First-principles data

Crystal & Case & Theory & Remark & Result \\
\hline
anatase TiO2 with 1 Ca for Ti and 2 Ta for Ti in 16 formula units & lowest arrangement found, stress-free, space group P1, the ideal anatase cell's axes a ≤ b, single domain at 0 K and fixed strain & PBEsol & the same calculation in r2SCAN+rVV10 missed its lab check; the cell is polar, so this may be a frozen ferroelectric's response & lowest principal static dielectric constant 26.0; middle principal value of the diagonalised static permittivity tensor 57.7; max. principal static k-value 65.8 \\
a-Ga2O3 & H atom (neighbours Ga at 1.58 Å (which has 3 O), Ga at 1.73 Å (5 O); nearest O at 2.46 and 2.48 Å) at an O vacancy holding one H (charge 0; as H on metal; the missing O was bonded to 3 Ga; nearest metals Ga at 2.2 Å, Ga at 2.4 Å, Ga at 2.6 Å, Ga at 3.1 Å and Ga at 3.3 Å) & LAK on r2SCAN geometries & a learned potential made the glass; this form is never the stable one in HSE06 & s-projected atomic spin population (PAW sphere) 0.003 electrons \\
transition state for the gas-phase ligand-exchange reaction TiF4 + BCl3 → TiClF3 + BCl2F & singlet PES & ωB97X-D3(BJ) & - & breaking titanium–fluorine bond distance 1.84 Å; bond order (Mayer) of the Ti–F bond undergoing cleavage 0.65; breaking boron–chlorine bond distance 1.83 Å; bond order (Mayer) of the B–Cl bond undergoing cleavage 1.03; Ti-Cl distance (forming bond) 2.72 Å; Mayer bond order of the forming Ti-Cl bond 0.34 \\
a-InGaZnO (In:Ga:Zn = 5:1:3) & O atom (bonded to 3 In and 2 Zn at 2.04 to 2.56 Å), non-defective cell, melt-quench realization 2 & LAK on r2SCAN geometries & such values missed their lab check; a learned potential made the glass & C_Q (e²qQ/h) of ¹⁷O 0.85 MHz \\